DFT results

Crystal & Space group & System & Method & Remark & Total spin moment per cell [μ_B] & Maximum atom-resolved spin moment [μ_B] \\
\hline
monoclinic Sc$_{2}$GaAlO$_{6}$ & Cm, monoclinic & substitutional Mg impurity at the Sc site (4-fold site), 12.5% Mg substitution & DFT-PBE & - & 1 & 0.659 \\
tetragonal Ga$_{2}$MoO$_{6}$ & P4$_{2}$/mnm, tetragonal & substitutional Hg impurity at the Ga site, site fraction 1/8 & DFT-r2SCAN & doubtful & 0.499 & 0.068 \\
cubic KTaO$_{3}$ & - & substitutional N impurity at the O site, 16.7% N substitution & AM05 & - & 1 & 0.570 \\
orthorhombic WMo$_{2}$Ge$_{6}$ & C222, orthorhombic & neutral Mo antisite on the Ge site (next to 5 Ge, 2 Mo and 3 W), cell size N$_{atoms}$ = 36 & LAK & doubtful: the moment doesn't fit the electron count, so bands are partly filled on this k-mesh & 1.611 & 1.103 \\